Simulation summary

compound & system & functional & remark & harmonic-oscillator adsorption free energy at 10 Pa, 200 °C [eV] & harmonic-oscillator adsorption free energy at 10 Pa, 300 °C [eV] & harmonic-oscillator adsorption free energy at 10 Pa, 400 °C [eV] \\
\hline
Al(C2H5)2(MeCp) adsorbed on Al-terminated D023-ZrAl3(110) & - & r2SCAN+rVV10//rev-vdW-DF2 & the same calculation in rev-vdW-DF2 missed its lab check on binding energies; some starts fell apart, so it may be short-lived & 0.18 & 0.47 & 0.75 \\
Al(dmap)(CH3)2 adsorbed on Al/Cu-terminated η2-CuAl(001) (axes b < c < a) & dmap: 1-dimethylamino-2-propoxide & rev-vdW-DF2 & this method missed its lab check on binding energies & -0.37 & -0.06 & 0.25 \\
adsorbed Rh(acac)3 on RhAl(110) (Al/Rh termination) & acac: acetylacetonate & r2SCAN+rVV10//rev-vdW-DF2 & the same calculation in rev-vdW-DF2 missed its lab check on binding energies & -0.29 & 0.09 & 0.47 \\
CH$_{3}$CH$_{2}$CH$_{3}$ adsorbed on Al/Cu-terminated θ-CuAl$_{2}$(101) & - & r2SCAN+rVV10//rev-vdW-DF2 & the same calculation in rev-vdW-DF2 missed its lab check on binding energies & 0.78 & 0.99 & 1.19 \\
CH3OH adsorbed on Ir(100) & - & r2SCAN+rVV10//rev-vdW-DF2 & the same calculation in rev-vdW-DF2 missed its lab check on binding energies & 0.26 & 0.50 & 0.73 \\
Al(C$_{2}$H$_{5}$)$_{2}$Cl adsorbed on the Al/Ru-terminated RuAl(110) surface & - & rev-vdW-DF2 & this method missed its lab check on binding energies; some starts fell apart, so it may be short-lived & -0.91 & -0.61 & -0.31 \\
Al(CH$_{2}$CHCH$_{2}$)I$_{2}$ adsorbate on NiAl(100), Al-terminated & - & RPBE//rev-vdW-DF2 & the same calculation in rev-vdW-DF2 missed its lab check on binding energies & -0.70 & -0.38 & -0.07 \\
c-[C(CHCH$_{3}$)CHCHCHCH] adsorbed on Ni$_{2}$Al$_{3}$(10$\bar{1}$1) with Al termination & - & RPBE//rev-vdW-DF2 & the same calculation in rev-vdW-DF2 missed its lab check on binding energies & -0.16 & 0.13 & 0.42 \\
N$_{2}$H$_{4}$/Rh(100) & - & optB88-vdW//rev-vdW-DF2 & the same calculation in rev-vdW-DF2 missed its lab check on binding energies & -0.36 & -0.10 & 0.15 \\
(CH$_{3}$)$_{3}$CNH$_{2}$ adsorbed on the Hf/N-terminated HfN(100) surface & - & r2SCAN+rVV10//rev-vdW-DF2 & the same calculation in rev-vdW-DF2 missed its lab check on binding energies & -0.16 & 0.10 & 0.35 \\
Ni(PF$_{3}$)$_{4}$ adsorbate on NiSi$_{2}$(111), Si-terminated & - & rev-vdW-DF2 & this method missed its lab check on binding energies & 0.83 & 1.09 & 1.35 \\
Ru(dmpd)2 adsorbed on Ru(10-11) & dmpd: 2,4-dimethylpentadienyl & rev-vdW-DF2 & this method missed its lab check on binding energies & -0.53 & -0.25 & 0.03 \\
CH$_{4}$ adsorbed on the ScSi (010) face terminated by scandium and silicon (c axis shortest, b axis longest) & - & r2SCAN+rVV10//rev-vdW-DF2 & the same calculation in rev-vdW-DF2 missed its lab check on binding energies & 0.61 & 0.78 & 0.95 \\
HI adsorbed on Mo/Si-terminated tetragonal MoSi2(110) & - & rev-vdW-DF2 & this method missed its lab check on binding energies & 0.26 & 0.48 & 0.69 \\
surface-bound SiH$_{2}$F$_{2}$ on (210)-oriented HfSi (silicon termination, axial lengths b < c < a) & - & optB88-vdW//rev-vdW-DF2 & the same calculation in rev-vdW-DF2 missed its lab check on binding energies; some starts fell apart, so it may be short-lived & -0.03 & 0.23 & 0.49 \\
SiI3N(C(CH3)(NCH(CH3)2))(CH(CH3)2) adsorbed on Ni/Si-terminated NiSi(010) (axes b < a < c) & - & r2SCAN+rVV10//rev-vdW-DF2 & the same calculation in rev-vdW-DF2 missed its lab check on binding energies; the surface itself rearranges; a lower, chelated state may have been missed & 0.45 & 0.75 & 1.05 \\
cyclo[C(CH3)(SiI3)CHCHCHCH] adsorbed on Si-terminated ZrSi2(021) (axes c < a < b) & - & rev-vdW-DF2 & this method missed its lab check on binding energies & 0.30 & 0.62 & 0.94 \\
SiHBr$_{3}$ adsorbate on Mo$_{5}$Si$_{3}$(110), Si-terminated & - & r2SCAN+rVV10//rev-vdW-DF2 & the same calculation in rev-vdW-DF2 missed its lab check on binding energies & 0.72 & 0.97 & 1.22 \\